Calculated properties

With r2SCAN+rVV10, we obtain for tetragonal (P42/nmc) Hf0.5Zr0.5O2 with Y on 3.12% of the cation sites and Ta on 3.12% of the cation sites (stress-free, one quasi-random Hf15Zr15YTaO64 cell) an effective number of nearest neighbors of Ta of 4.5, a mean bond distance of Ta to its bonded neighbours of 1.942 Å, an effective number of nearest neighbors of O of 3.3 and a mean bond distance of O to its bonded neighbours of 2.142 Å.

Calculations on tetragonal (P42/nmc) HfO2 with Ta on 3.12% of the cation sites and N on 1.56% of the anion sites (stress-free, one quasi-random Hf31TaO63N cell) with r2SCAN+rVV10 (remark: the tetragonal cell is distorted, and is tetragonal only on average; the atoms moved further after the cell was relaxed, which leaves some stress) yield an effective number of nearest neighbors of Ta of 4.8, a mean bond distance of Ta to its bonded neighbours of 1.967 Å, an effective number of nearest neighbors of Hf of 6.5, a mean bond distance of Hf to its bonded neighbours of 2.127 Å, an effective number of nearest neighbors of O of 3.2 and a mean bond distance of O to its bonded neighbours of 2.123 Å.

With r2SCAN+rVV10, we obtain for a rutile TiO₂ supercell (8 formula units) with 4 Ga and 4 Ta substituting for Ti atoms (lowest-energy configuration found, relaxed to zero stress, space group P4̄21m) (remark: not checked against measurements) an effective number of neighbours coordinating tantalum of 5.9, a greatest distance of any Ta atom from its ideal site of 0.10 Å and a greatest distance of any O atom from its ideal site of 0.04 Å.

With r2SCAN+rVV10, we obtain for polar orthorhombic (Pca21) Hf0.5Zr0.5O2 with Al on 12.5% of the cation sites and Ta on 12.5% of the cation sites (stress-free, one quasi-random Hf12Zr12Al4Ta4O64 cell) an effective number of nearest neighbors of Ta of 6.1, a mean bond distance of Ta to its bonded neighbours of 2.016 Å, an effective number of nearest neighbors of O of 3.1 and a mean bond distance of O to its bonded neighbours of 2.077 Å.

With r2SCAN+rVV10, we obtain for ZrO₂ with the monoclinic P21/c structure and dual cation substitution by Sr (3.12%) and Ta (6.25%) (unstressed, disorder represented by a single Zr₂₉Ta₂SrO₆₄ quasirandom cell) an effective number of nearest neighbors of Ta of 6.7, a mean bond distance of Ta to its bonded neighbours of 2.048 Å, an effective number of nearest neighbors of Zr of 6.7, a mean bond distance of Zr to its bonded neighbours of 2.142 Å, an effective number of nearest neighbors of Sr of 6.8 and a mean bond distance of Sr to its bonded neighbours of 2.377 Å.

Calculations on cation-anion co-doped Hf₀.₅Zr₀.₅O₂ (Ta on 6.25% of metal sites, N on 3.12% of anion sites) in the antipolar orthorhombic Pbca phase (unstressed, disorder represented by a single Hf₁₅Zr₁₅Ta₂O₆₂N₂ quasirandom cell) with r2SCAN+rVV10 yield an effective number of nearest neighbors of Ta of 6.8, a mean bond distance of Ta to its bonded neighbours of 2.066 Å, an effective number of nearest neighbors of Hf of 6.8, a mean bond distance of Hf to its bonded neighbours of 2.135 Å, an effective number of nearest neighbors of Zr of 6.8 and a mean bond distance of Zr to its bonded neighbours of 2.151 Å.

Calculations on the non-polar Pbcn phase of Hf₀.₅Zr₀.₅O₂ with 3.12% of the cations replaced by Gd and 3.12% by Ta (unstressed, disorder represented by a single Hf₁₅Zr₁₅GdTaO₆₄ quasirandom cell) with r2SCAN+rVV10 yield an effective number of nearest neighbors of Ta of 5.7, a mean bond distance of Ta to its bonded neighbours of 1.988 Å, an effective number of nearest neighbors of O of 2.9 and a mean bond distance of O to its bonded neighbours of 2.086 Å.

With r2SCAN+rVV10, we obtain for the non-polar Pbcn phase of Hf₀.₅Zr₀.₅O₂ with 3.12% of the cations replaced by Sc and 3.12% by Ta (unstressed, disorder represented by a single Hf₁₅Zr₁₅ScTaO₆₄ quasirandom cell) an effective number of nearest neighbors of Ta of 5.8, a mean bond distance of Ta to its bonded neighbours of 1.986 Å, an effective number of nearest neighbors of O of 2.9 and a mean bond distance of O to its bonded neighbours of 2.084 Å.